compound	system	functional	remark	q_Bader(Zn) [e]	sum of the Bader charges of the ligands [e]	Δz of the Zn atom (positive outward) [angstrom]	bond length from the Zn atom to its nearest bonded surface atom [angstrom]	number of surface atoms still bonded to the Zn atom
bare wurtzite ZnO(10-10)	top Zn atom (originally bonded to 3 O) carrying 2 Cl and 1 CO (the surface has 2 H on its O atoms), 1.34 nm² cell	r²SCAN+rVV10	a state may be metastable	1.27	-1.24	1.79	2.02	2